Calculated properties

crystal  case  theory  remark  result
otherwise clean AlN(11-20)  reaction NH3(g) + C2H5* → NH2* + C2H6(g) (exchange with a surface group; the molecule's H atom bonds to the surface group's C atom, and the rest of the molecule stays on the surface) at a surface Al atom, a neighbouring N bears H, 1.07 nm² cell  r2SCAN+rVV10  not checked against measurements  adsorption energy before reaction (negative if bound) -1.78 eV; reaction energy (from the separated reactants to the separated products) -1.01 eV
Si(110) with a single hydrogen atom chemisorbed on each first-layer silicon atom  etch step H2O2(g) → H2O (near the surface, with no covalent bond to it) + O (on the site's own Si and its neighbour Si), with the surface's Si-Si parted (the first reaction of H2O2 near the Si-Si back bond of (*Si)(*SiH)2SiF), in-plane cell area of 1.25 nm²  HSE06-D3(BJ)//r2SCAN+rVV10 with a CCSD(T) cluster correction  not checked against measurements  adsorption energy before reaction (negative if bound) -0.25 eV; reaction energy (from the separated reactants to the product) -5.26 eV
clean InN(11-20) surface  reaction GaCl3(g) → GaCl2* + Cl* (dissociative adsorption; GaCl2 goes to the In atom and Cl to the N atom) at two bonded surface atoms (bare In and bare N), surface supercell of 1.40 nm²  HSE06-D3(BJ)//r2SCAN+rVV10  not checked against measurements  adsorption energy before reaction (negative if bound) -3.80 eV
(110) face of GaAs with no preadsorbed species  etch step *GaCl2 + HCl(g) → *GaCl2-Cl + H (on 1 As), where Cl is shared with Ga (HCl splitting its H-Cl bond; once the site has reacted with 2 HCl), in-plane cell area of 1.35 nm²  HSE06-D3(BJ)//r2SCAN+rVV10  not checked against measurements  adsorption energy before reaction (negative if bound) -0.44 eV; reaction energy (from the separated reactants to the product) -0.87 eV